Computed values

Compound & Space group & Case & Theory & Remark & E_vac − EF [eV] \\
\hline
RuPtZnAl & F-43m & (110) surface, 17.0 Å film & HSE06 & - & 4.8 \\
Mn5Ga6 & Immm & (001) surface, 17.7 Å film & HSE06 & - & 4.3 \\
TiNb3C3 & R3m & (11-20) surface, 6.2 Å film & r2SCAN & - & 3.5 \\
orthorhombic lead tin telluride (PbSn2Te3) & Immm, No. 71 & (100)-oriented surface, 6.7 Å slab & WC & doubtful & 4.2 \\
tetragonal palladium telluride (Pd4Te) & P-421c, No. 114 & (001)-oriented surface, 11.5 Å slab & rVV10 & - & 4.9 \\
rhombohedral Sc-Rh-Co-Pd compound Sc4Rh2CoPd & R-3m, No. 166 & (10-10)-oriented surface, 5.2 Å slab & r2SCAN & - & 3.4 \\
1T-NbTe2 & P-3m1 & sheet, 2 layers & LDA & - & 4.9 \\
YScAsTe & R3m & (11-20) surface, 6.0 Å film & HSEsol & - & 3.4 \\